[r²SCAN] monoclinic MoO9Sc2Sr3 (space group C2/m): mean Bader basin volume V_Bader of Sr = 16.3 Å3, mean Bader basin volume V_Bader of Sc = 8.1 Å3, mean Bader basin volume V_Bader of Mo = 8.3 Å3, mean Bader basin volume V_Bader of O = 13.5 Å3
[r²SCAN] tetragonal As3Ni12Zn (space group P4/mmm): mean Bader basin volume V_Bader of Ni = 10.5 Å3, mean Bader basin volume V_Bader of Zn = 10.5 Å3, mean Bader basin volume V_Bader of As = 13.9 Å3
[r²SCAN+rVV10] monoclinic AcRb2Te4U (space group P2/m): J_s = 0.11 T
[r²SCAN] monoclinic AsO4V (space group P21/c): V_zz(V) = -5.97 ×10²¹ V/m², η_Q(V) = 0.18, modulus of the vanadium nuclear quadrupole coupling e²Qq/h = 7.50 MHz, highest-frequency V NQR line = 1.60 MHz, V_zz(As) = -8.60 ×10²¹ V/m², η_Q(As) = 0.81
[r²SCAN] orthorhombic AgGa3Ti2 (space group Imm2): CIELAB lightness = 73, CIELAB a* = 0.00, b* = 1, C* value in CIELAB color space = 1
[r²SCAN] La6Ni4RuAl3Sn (space group P-6m2): Ru 4d orbital occupancy per atom = 7.4, mean energy of the filled ruthenium 4d states measured from the Fermi level = -2.12 eV, Al 3p orbital occupancy per atom = 2.3, mean energy of the filled aluminum 3p states measured from the Fermi level = -2.57 eV, Sn 5s orbital occupancy per atom = 1.4, mean energy of the filled tin 5s states measured from the Fermi level = -6.94 eV
[r²SCAN] tetragonal Cs2Mg5Sn3 (space group I4/mmm): ħω_p = 1.51 eV, r.m.s. Fermi speed = 2.97 ×10⁵ m/s, ρλ = 70.3 ×10⁻¹⁶ Ω m², smallest principal plasma frequency = 0.58 eV, maximum Drude plasma frequency = 1.81 eV, ρλ product along the best axis = 49.7 ×10⁻¹⁶ Ω m²
[r²SCAN+rVV10] monoclinic Ac2As6Ba3U (space group C2/m): volume = 32.6 Å^3/atom
[r²SCAN shifted to the HSE06 gap] triclinic AmBaO6SbSr (space group P-1): refractive index at 589 nm in a direction 36° from the a axis = 2.00, refractive index at 22° from [001] at a wavelength of 589 nm = 2.01, n(589 nm) at 31° from the b axis = 2.03
[r²SCAN+rVV10] BaSr2Ge3S9 (space group P-1): volume = 25.8 Å^3/atom
[r²SCAN+rVV10] triclinic C30H22 (space group P-1): hole eff. mass (5° from [1−10]) = 1.8 m₀, m_h* (16° from c*) = 3.5 m₀, hole eff. mass (20° from [110]) = 33 m₀
[r²SCAN] monoclinic CFe2Si2Tm2 (space group C2/m): density of electronic states at ε_F = 0.34 per eV per atom